Simulation summary

1. 3C-SiC (F-43m) containing 3.0×10²¹ cm⁻³ of substitutional N_Si (6.25% of the Si sublattice), ordered neutral dopants, r2SCAN lattice parameters of the pristine host, site symmetry 3m, spin-orbit coupling neglected: TASK on r2SCAN geometries (remark: not checked against measurements; the valence band edge is ill-defined) calculated mean energy of the minority-spin in-gap impurity band above the valence band maximum 0.32 eV, calculated lower edge of the spin-down (minority) in-gap impurity band relative to EV -0.14 eV, calculated energy above Ev of the top of the minority-spin impurity band in the band gap 0.82 eV, band filling of the minority-spin impurity states in the gap 100 %, fraction of the minority-spin in-gap impurity band localized on N 23 %, proportion of the impurity-induced minority-spin gap states on the nitrogen atom's nearest neighbours 29 %
2. 3C-SiC:N (F-43m, 0.926% of Si sites, [N] = 4.5×10²⁰ cm⁻³), ordered neutral dopants, r2SCAN lattice parameters of the pristine host, site symmetry 3m, spin-orbit coupling neglected: TASK on r2SCAN geometries (remark: not checked against measurements) calculated mean energy of the minority-spin in-gap impurity band above the valence band maximum 0.42 eV, calculated lower edge of the spin-down (minority) in-gap impurity band relative to EV 0.37 eV, calculated energy above Ev of the top of the minority-spin impurity band in the band gap 0.48 eV, band filling of the minority-spin impurity states in the gap 100 %, fraction of the minority-spin in-gap impurity band localized on N 20 %, proportion of the impurity-induced minority-spin gap states on the nitrogen atom's nearest neighbours 24 %
3. diamond (Fd-3m) with N on 0.781% of the C sites (1.4×10²¹ cm⁻³), periodic array of neutral dopants, at the undoped r2SCAN lattice, site symmetry 3m, no spin-orbit coupling: HSE06 on r2SCAN geometries (remark: not checked against measurements) calculated mean energy of the minority-spin in-gap impurity band above the valence band maximum 4.93 eV, calculated lower edge of the spin-down (minority) in-gap impurity band relative to EV 4.65 eV, calculated energy above Ev of the top of the minority-spin impurity band in the band gap 5.21 eV, band filling of the minority-spin impurity states in the gap 0.0 %, fraction of the minority-spin in-gap impurity band localized on N 17 %, proportion of the impurity-induced minority-spin gap states on the nitrogen atom's nearest neighbours 39 %
4. GaN:Cd (P63mc, [Cd] = 2.7×10²¹ cm⁻³, 6.25% of Ga sites), periodically repeated neutral dopants, lattice constants fixed at the undoped r2SCAN values, no SOC: DFT (r2SCAN) (remark: not checked against measurements; its carriers are neither clearly free nor bound; the valence band edge is ill-defined) calculated mean energy of the minority-spin in-gap impurity band above the valence band maximum 0.35 eV, calculated lower edge of the spin-down (minority) in-gap impurity band relative to EV -0.05 eV, calculated energy above Ev of the top of the minority-spin impurity band in the band gap 0.62 eV, band filling of the minority-spin impurity states in the gap 18 %, fraction of the minority-spin in-gap impurity band localized on Cd 16 %, proportion of the impurity-induced minority-spin gap states on the cadmium atom's nearest neighbours 63 %
5. 3C-SiC:In (F-43m, 1.56% of Si sites, [In] = 7.6×10²⁰ cm⁻³), periodically repeated neutral dopants, lattice constants fixed at the undoped r2SCAN values, no SOC: LAK on r2SCAN geometries (remark: not checked against measurements; its carriers are neither clearly free nor bound; the valence band edge is ill-defined) calculated mean energy of the minority-spin in-gap impurity band above the valence band maximum 0.20 eV, calculated lower edge of the spin-down (minority) in-gap impurity band relative to EV 0.09 eV, calculated energy above Ev of the top of the minority-spin impurity band in the band gap 0.30 eV, band filling of the minority-spin impurity states in the gap 52 %, fraction of the minority-spin in-gap impurity band localized on In 13 %, proportion of the impurity-induced minority-spin gap states on the indium atom's nearest neighbours 30 %
6. 3C-SiC:B (F-43m, 0.926% of C sites, [B] = 4.5×10²⁰ cm⁻³), periodically repeated neutral dopants, lattice constants fixed at the undoped r2SCAN values, no SOC: TASK on r2SCAN geometries (remark: not checked against measurements; its carriers are neither clearly free nor bound; the valence band edge is ill-defined) calculated mean energy of the minority-spin in-gap impurity band above the valence band maximum 0.15 eV, calculated lower edge of the spin-down (minority) in-gap impurity band relative to EV 0.00 eV, calculated energy above Ev of the top of the minority-spin impurity band in the band gap 0.25 eV, band filling of the minority-spin impurity states in the gap 68 %, fraction of the minority-spin in-gap impurity band localized on B 17 %, proportion of the impurity-induced minority-spin gap states on the boron atom's nearest neighbours 17 %
7. GaN:Zn (P63mc, [Zn] = 1.2×10²¹ cm⁻³, 2.78% of Ga sites), periodically repeated neutral dopants, lattice constants fixed at the undoped r2SCAN values, no SOC: HSE06 on r2SCAN geometries (remark: not checked against measurements; its carriers are neither clearly free nor bound; the valence band edge is ill-defined) calculated mean energy of the minority-spin in-gap impurity band above the valence band maximum 0.21 eV, calculated lower edge of the spin-down (minority) in-gap impurity band relative to EV 0.17 eV, calculated energy above Ev of the top of the minority-spin impurity band in the band gap 0.37 eV, band filling of the minority-spin impurity states in the gap 25 %, fraction of the minority-spin in-gap impurity band localized on Zn 8 %, proportion of the impurity-induced minority-spin gap states on the zinc atom's nearest neighbours 37 %
8. 4H-SiC (P63mc) with B on 0.781% of the C sites (3.8×10²⁰ cm⁻³), periodic array of neutral dopants, site beside 4 Si (quasi-cubic), at the undoped r2SCAN lattice, site symmetry 3m, no spin-orbit coupling: LAK on r2SCAN geometries (remark: not checked against measurements; another form is close in energy, and other methods may prefer it; its carriers are neither clearly free nor bound; the valence band edge is ill-defined) calculated mean energy of the minority-spin in-gap impurity band above the valence band maximum 0.19 eV, calculated lower edge of the spin-down (minority) in-gap impurity band relative to EV 0.02 eV, calculated energy above Ev of the top of the minority-spin impurity band in the band gap 0.28 eV, band filling of the minority-spin impurity states in the gap 31 %, fraction of the minority-spin in-gap impurity band localized on B 17 %, proportion of the impurity-induced minority-spin gap states on the boron atom's nearest neighbours 16 %
9. bulk SiGe (F-43m) in which 1.56% of the germanium sites are occupied by nitrogen (impurity density 3.7×10²⁰ cm⁻³), ordered alloy, neutral dopants in a periodic supercell, undoped r2SCAN lattice parameters, 3m site symmetry, without SOC: LAK on r2SCAN geometries (remark: not checked against measurements) calculated mean energy of the minority-spin in-gap impurity band above the valence band maximum 1.00 eV, calculated lower edge of the spin-down (minority) in-gap impurity band relative to EV 0.63 eV, calculated energy above Ev of the top of the minority-spin impurity band in the band gap 1.12 eV, band filling of the minority-spin impurity states in the gap 0.0 %, fraction of the minority-spin in-gap impurity band localized on N 10 %, proportion of the impurity-induced minority-spin gap states on the nitrogen atom's nearest neighbours 28 %
10. 3C-SiC (F-43m) with Al on 0.926% of the C sites (4.5×10²⁰ cm⁻³), periodic array of neutral dopants, at the undoped r2SCAN lattice, no spin-orbit coupling: DFT (r2SCAN) (remark: not checked against measurements) calculated mean energy of the minority-spin in-gap impurity band above the valence band maximum 1.22 eV, calculated lower edge of the spin-down (minority) in-gap impurity band relative to EV 1.17 eV, calculated energy above Ev of the top of the minority-spin impurity band in the band gap 1.28 eV, band filling of the minority-spin impurity states in the gap 67 %, fraction of the minority-spin in-gap impurity band localized on Al 20 %, proportion of the impurity-induced minority-spin gap states on the aluminum atom's nearest neighbours 30 %
11. SnO2 (P42/mnm) with Bi on 2.08% of the Sn sites (5.7×10²⁰ cm⁻³), periodic array of neutral dopants, at the undoped r2SCAN lattice, no spin-orbit coupling: LAK on r2SCAN geometries (remark: not checked against measurements) calculated mean energy of the minority-spin in-gap impurity band above the valence band maximum 2.07 eV, calculated lower edge of the spin-down (minority) in-gap impurity band relative to EV 1.77 eV, calculated energy above Ev of the top of the minority-spin impurity band in the band gap 2.14 eV, band filling of the minority-spin impurity states in the gap 0.0 %, fraction of the minority-spin in-gap impurity band localized on Bi 29 %, proportion of the impurity-induced minority-spin gap states on the bismuth atom's nearest neighbours 41 %
12. GaN:Cd (P6₃mc) with [Cd] = 6.1×10²⁰ cm⁻³ (1.39% of Ga sites), periodically repeated neutral dopants, lattice constants fixed at the undoped r2SCAN values, no SOC: TASK on r2SCAN geometries (remark: not checked against measurements; its carriers are neither clearly free nor bound; the valence band edge is ill-defined) calculated mean energy of the minority-spin in-gap impurity band above the valence band maximum 0.07 eV, calculated lower edge of the spin-down (minority) in-gap impurity band relative to EV 0.00 eV, calculated energy above Ev of the top of the minority-spin impurity band in the band gap 0.15 eV, band filling of the minority-spin impurity states in the gap 42 %, fraction of the minority-spin in-gap impurity band localized on Cd 8 %, proportion of the impurity-induced minority-spin gap states on the cadmium atom's nearest neighbours 31 %
13. 3C-SiC (F-43m) containing 1.8×10²¹ cm⁻³ of substitutional In_Si (3.7% of the Si sublattice), periodically repeated neutral dopants, lattice constants fixed at the undoped r2SCAN values, no SOC: HSE06 on r2SCAN geometries (remark: not checked against measurements; its carriers are neither clearly free nor bound; the valence band edge is ill-defined) calculated mean energy of the minority-spin in-gap impurity band above the valence band maximum 0.47 eV, calculated lower edge of the spin-down (minority) in-gap impurity band relative to EV 0.11 eV, calculated energy above Ev of the top of the minority-spin impurity band in the band gap 0.69 eV, band filling of the minority-spin impurity states in the gap 56 %, fraction of the minority-spin in-gap impurity band localized on In 16 %, proportion of the impurity-induced minority-spin gap states on the indium atom's nearest neighbours 37 %